Calculated properties

We ran DFT-LDA on Mn$_2$GeBr$_6$ (P$\bar{3}$1c, No. 163) (remark: doubtful: it includes the strain energy of another functional's geometry) and found that its total energy with respect to the P$\bar{3}$1m configuration with 67% unlike-atom pairs is -0.061 meV atom⁻¹. We ran optB88-vdW on Pt$_2$PdSe$_6$ (P$\bar{3}$1m, No. 162) (P$\bar{3}$1m-type order, 33% pairs of dissimilar atoms) (remark: doubtful: it includes the strain energy of another functional's geometry) and found that its total energy with respect to the P$\bar{3}$1m configuration with 67% unlike-atom pairs is 2.570 meV atom⁻¹. We ran DFT (PBEsol) on Li2WF6 (P-31c) and found that its total energy with respect to the P$\bar{3}$1m configuration with 67% unlike-atom pairs is 38.22 meV atom⁻¹. When Hf2NbTe6 (P-31m) (P-31m order with 33% unlike pairs) is calculated with DFT-LDA (remark: doubtful: it includes the strain energy of another functional's geometry), the total energy with respect to the P$\bar{3}$1m configuration with 67% unlike-atom pairs is -1.127 meV atom⁻¹. We ran DFT (PBEsol) on Li2TeF6 (P312) and found that its total energy with respect to the P$\bar{3}$1m configuration with 67% unlike-atom pairs is 54.31 meV atom⁻¹. We ran MS0 on TiSn2O6 (P-31m) (P-31m order with 33% unlike pairs) (remark: doubtful: it includes the strain energy of another functional's geometry) and found that its total energy with respect to the P$\bar{3}$1m configuration with 67% unlike-atom pairs is -60.96 meV atom⁻¹. When trigonal Pd₂AuTe₆ (palladium gold telluride) (P-31c) is calculated with OFR2 (remark: doubtful: it includes the strain energy of another functional's geometry), the total energy with respect to the P$\bar{3}$1m configuration with 67% unlike-atom pairs is 2.817 meV atom⁻¹.